DFT results

In-Zn-O in the amorphous phase (In:Zn at. ratio 1:5), O atom (bonded to 4 Zn; 2.81 Å from the defect) at an O vacancy (charge +2; the missing O was bonded to 4 Zn; nearest metals Zn at 1.9 Å, Zn at 2.0 Å, Zn at 2.1 Å, Zn at 2.9 Å and Zn at 3.3 Å) by HSE06 on r²SCAN geometries (remark: such values missed their lab check; a learned potential made the glass) → ¹⁷O quadrupolar coupling constant C_Q 2.64 MHz
Ga-Zn-O in the amorphous phase (Ga:Zn at. ratio 1:2), O atom (bonded to 2 Ga and 1 Zn at 1.80 to 1.85 Å), melt-quench model no. 7, without defects by r²SCAN with semicore states (remark: such values missed their lab check; a learned potential made the glass) → ¹⁷O quadrupolar coupling constant C_Q 5.06 MHz